When an In atom (bonded to 6 O at 2.08 to 2.36 Å) in a-InGaZnO (In:Ga:Zn = 3:1:2) (quenched, defect-free, sample ID 5) is calculated with LAK on r²SCAN geometries (remark: such values missed their lab check, which had only other elements; a learned potential made the glass), the quadrupole coupling constant C_Q of ¹¹⁵In is -162 MHz.